{"formula": "S-substituted polar orthorhombic HfO₂ (Pca2_1) with S on 1.56% of the anion sites", "case": "σ = 0, Hf₃₂O₆₃S simulation cell, monodomain, direction 1 = longest axis, direction 3 = +P defined from the fluorite structure", "xc": "LDA", "remark": "not checked against measurements", "elastic tensor component C44 [GPa]": 93, "elastic tensor component C55 [GPa]": 101, "elastic tensor component C66 [GPa]": 140}